Calculations on a sheet of Ga6Te3Se2S with DFT (r2SCAN) yield an energy of formation of -0.53 eV per atom.
Calculations on Ag₂TaNbO₆ (R3̄) with MACE-MPA-0 (machine-learned potential) yield an energy of formation of -2.04 eV per atom.
Calculations on Ni₆Al₅In₄ (R3) with PET-OMat-S (machine-learned potential) yield an energy of formation of -0.37 eV per atom.
With PBE+D3(BJ), we obtain for an atomically thin sheet of PbZnSe₂ (R3m) (layer number N = 1) an energy of formation of -0.29 eV per atom.
Calculations on Sn₃Si₂Ge₅ (R3m) with DFT-PBEsol yield an energy of formation of 0.07 eV per atom.
Calculations on GeBiTe2 (R-3m) with PET-OMAD-S (machine-learned potential) yield an energy of formation of -0.09 eV per atom.
With PBE+D3(BJ), we obtain for Sb₄S₃Se₃ (P2₁/m) an energy of formation of -0.32 eV per atom.
Calculations on Hf₃S₂Se₂Te₂ (C2) with vdW-DF-cx (remark: doubtful: it includes the strain energy of another functional's geometry) yield an energy of formation of -1.27 eV per atom.
With MACE-MPA-0 (machine-learned potential), we obtain for Cs₃KAg₄O₄ (Imm2) an energy of formation of -0.87 eV per atom.
Calculations on Mn₂IrGe (F4̄3m) with DFT (r2SCAN) (remark: doubtful: it includes the strain energy of another functional's geometry) yield an energy of formation of -0.10 eV per atom.
Calculations on Mg₂CdZnO₄ (Pmm2) with MACE-MPA-0 (machine-learned potential) yield an energy of formation of -2.00 eV per atom.
With PET-OMat-S (machine-learned potential), we obtain for La₇Sc (P6̄m2) an energy of formation of 0.05 eV per atom.
With PET-OMat-S+D3(BJ) (machine-learned potential), we obtain for a sheet of BiNbS2Se2 (Pm) (1 layer) an energy of formation of -0.48 eV per atom.
With revPBE+D3, we obtain for beta-gallium oxide an energy of formation of -1.82 eV per atom. Experiment gives it a formation enthalpy of -1083.5 kJ/mol (298 K).
Calculations on Sc₂InN₃ (P3̄m1) with DFT-PBEsol yield an energy of formation of -1.29 eV per atom.
Calculations on lutetium tantalate (I4₁/amd) with MACE-MPA-0 (machine-learned potential) yield an energy of formation of -3.34 eV per atom.
With MACE-MPA-0+D3(BJ) (machine-learned potential), we obtain for ZrSnGe4Si2O16 (Cm) an energy of formation of -2.27 eV per atom.
With DFT (r2SCAN), we obtain for Ba₂ZrSnO₆ (P4/mmm) (remark: doubtful: it includes the strain energy of another functional's geometry) an energy of formation of -3.09 eV per atom.
With DFT-PBE, we obtain for SiGe (Pmma) an energy of formation of 0.02 eV per atom.
With MACE-MPA-0 (machine-learned potential), we obtain for scheelite hafnium germanate an energy of formation of -2.78 eV per atom.
With PET-OMat-S (machine-learned potential), we obtain for Cs5KTe2H2 (I4/mmm) an energy of formation of -0.68 eV per atom.
Calculations on HfZr₂NbN₄ (P6̄m2) with MACE-MPA-0 (machine-learned potential) yield an energy of formation of -1.59 eV per atom.
With PBE+D3(BJ), we obtain for Mg₂SnZn₃S₃Se₃ (P31m) an energy of formation of -0.82 eV per atom.
With PET-OMat-S (machine-learned potential), we obtain for Cu₄Al₃ (R3̄m) an energy of formation of -0.01 eV per atom.